With RPBE//r2SCAN+rVV10, we obtain for the etch step (*O)3Si(OH) + HF(g) + H2O(g) → (*O)2SiF(OH) + *OH + H2O(g) (HF breaking the Si-O back bond, with H2O as the proton's relay) on a-SiO2 (1.4 free OH nm⁻²) (at the Si that starts bonded to O at 1.62, O at 1.63, O at 1.65 and O at 1.66 Å, whose 1.66 Å bond breaks, 1.45 nm² cell) (remark: not checked against measurements; a lower adsorbed state, with the proton already passed, may exist; one patch of a glass that a learned potential made; one site of one small amorphous model; the surface is metastable, as it has a lower form) a coadsorption energy E_coads of both reactant molecules (negative = bound) of -0.51 eV.
With HSE06-D3(BJ)//r2SCAN+rVV10 with a ωB97M-V cluster correction, we obtain for the etch step (*Si)SiH3 + HF(g) + H2O(g) → *SiH + H2O(g) + SiH3F(g) (HF breaking the last Si-Si back bond, with H2O as the proton's relay) on slab of Si(111) whose top-layer atoms are each capped with one H (1.15 nm² cell) (remark: not checked against measurements) a coadsorption energy E_coads of both reactant molecules (negative = bound) of -0.63 eV, a reaction energy ΔEr (free reactants → free products) of -0.96 eV, a ΔE_rxn from isolated reactants to adsorbed products (before desorption) of -1.39 eV and an energy required to desorb both gaseous products of 0.43 eV.